- β-manganese monoboride, (100) biaxial strain, ε = -1%: HSE06 hybrid DFT magnetic moment 1.5 μB/atom [measured: unstrained MnB (Pnma): saturation moment per atom = 0.96 μB (extrapolated to 0 K)]
- CrSbF₆ (R3̄), with the lattice vectors of MoSbF₆: PBEsol+SOC magnetic moment 0.4 μB/atom
- MoVS₂Se₂ (P3m1): BEEF-vdW magnetic moment 0.2 μB/atom
- W-Cr compound WCr₅ (Cmmm): WC (remark: doubtful: the run may have ended in a false, metastable or unconverged electronic or spin state) magnetic moment 0.0 μB/atom
- zinc blende manganese monotelluride, with the lattice vectors of MgTe: HSE06 hybrid DFT magnetic moment 2.5 μB/atom
- barium manganese germanide BaMnGe (P4/nmm): WC magnetic moment 0.8 μB/atom
- Fe6ZnSi (P4/mmm): SOGGA11 magnetic moment 1.5 μB/atom
- Ni₂VPO₇ (Cm): PBEsol+SOC magnetic moment 0.4 μB/atom
- strontium manganese oxide Sr₂MnO₃ (Immm), +1% uniaxial deformation along [010]: MS1 magnetic moment 0.6 μB/atom
- Ni-Pt-Fe compound NiPt₅Fe₂ (I4/mmm): BLYP magnetic moment 1.1 μB/atom
- CrMoSi3C5 (R3m): HSE06 hybrid DFT magnetic moment 0.2 μB/atom
- titanium molybdenum vanadium nitride Ti₂MoVN₄ (P3m1): LAK magnetic moment 0.2 μB/atom